DFT results

1. Ac4Cd4As3PO4 in I4mm: SevenNet-0 (machine-learned potential) speed of sound (shear waves, polycrystal) 1.935 km s⁻¹, Debye temperature from elastic constants 229.8 K
2. Ca₇O₄PbPo₄ in I-42m, No. 121: PET-MAD-S 1.6 (machine-learned potential) speed of sound (shear waves, polycrystal) 1.668 km s⁻¹, Debye temperature from elastic constants 192.8 K